Computed values

With DFT (r2SCAN), we obtain for an added boron atom in amorphous Ta4N5 (in one cell, at the highest saddle of the easiest endless path, with nearby atoms N 1.44, N 1.55, Ta 2.41, Ta 2.47, Ta 2.71 Å away) (remark: a learned potential made the glass) an imaginary vibrational frequency of B in the fixed host (lowest of three modes) of 113 cm⁻¹, a vibrational frequency of B in the fixed host (middle of three modes) of 556 cm⁻¹ and a vibrational frequency of B in the fixed host (highest of three modes) of 873 cm⁻¹.